## borophosphosilicate glass with three B and two P to 14 Si (modelled as Si28B6P4O75), reaction P=O + NH3 → P(NH2)-OH of one molecule with one P=O bond, at one 1.45 Å bond picked as typical, with the attacked P bonded to O at 1.45, O at 1.57, O at 1.57 and O at 1.60 Å, and the double bond's O to 1 P
transition-state theory on r2SCAN+rVV10 results
remark: not checked against measurements; the glass is a bond-switching model; other bonds change too; may be several orders of magnitude too high; no tunnelling or back reaction
log10 of the rate per bond in s⁻¹ (in equilibrium with the gas at 1 bar, 25 °C): -19.7